DFT results

| formula | space group | system | method | remark | apparent carrier conc. n$_{Hall}$ at 295 K (from magnitude of avg. R$_{H}$) [×10²² cm⁻³] | Hall mobility per nm of mean free path at 295 K [cm²/Vs] |
|---|---|---|---|---|---|---|
| Sr2Pt2In | C2/c | r2SCAN structure, axes b < c < a | PBEsol + Boltzmann transport with a constant mean free path | the same calculation in r2SCAN missed its lab check | 2.60 | 0.707 |